First-principles data

Within r2SCAN meta-GGA, orthorhombic MgSc3Se in Cmcm (remark: doubtful: the average over energy may be far from the value at the Fermi level itself, and can even change the other way) is found to have an average DOS within approximately ±0.2 eV of the Fermi level of 0.810 states/eV per atom.